Calculated properties

ωB97X-D3(BJ) predicts that the gas-phase reaction SiCl3OH + H2O → SiCl2(OH)2 + HCl has a Si–Cl interatomic distance for the bond that reacts in the first reactant of 2.01 Å, a Si–Cl Mayer bond order in the first reactant (reacting bond) of 1.25, a Hirshfeld charge q_Si in reactant 1 of 0.40 e, a d(H–O) of the reacting bond in the second reactant of 0.96 Å and a MBO(H–O) for the reacting bond in the second reactant of 1.00.

ωB97X-D3(BJ) predicts that the gas-phase protolysis SiH2ClN(CH3)2 + HCl → SiHCl2N(CH3)2 + H2 has a Si–Cl internuclear separation for the new bond in the first-listed product of 2.04 Å, a Si-Cl Mayer BO (bond formed, product 1) of 1.17, a partial atomic charge (Hirshfeld) on Si in product 1 of 0.37 e, a length of the new H-H bond in the second product of 0.76 Å and a MBO(H–H) for the new bond in product 2 of 1.00.

ωB97X-D3(BJ) predicts that the reactant complex of the gas-phase oxidative addition NbHCp2 + SiH2Cl2 → NbH(SiH2Cl)Cp2Cl (triplet) has a scissile Si–Cl bond distance of 2.05 Å, a Mayer bond index of the Si-Cl bond that the reaction cleaves of 1.11, a Nb–Si distance (bond formed in the reaction) of 3.98 Å, a Mayer bond order of the Nb–Si bond formed in the reaction of 0.07, a Nb–Cl distance (bond formed in the reaction) of 3.77 Å and a Mayer bond order of the Nb–Cl bond formed in the reaction of 0.04.